Compound, Space group, System, Functional, E_f [eV per atom]
ZrO4C, "C2, #5", NM calculation, r2SCAN+rVV10, -2.5